Computed values

PBEsol gives neutral He at an interstitial site (He<sub>i</sub>) in TiMnF<sub>6</sub> (Fm-3m, cubic) (32-atom simulation cell, with respect to the elemental phases) a formation energy E<sub>f</sub> of 0.06 eV.